Simulation summary

HISS gives the (1 1 0) Zn2IrTa surface (F-43m) (slab thickness = 6.5 Å) (remark: doubtful) a work function of 4.70 eV. MS-B86bl predicts that the (10-10) surface of PtB (P-3m1) (10.6 Å film) has a work function of 5.30 eV.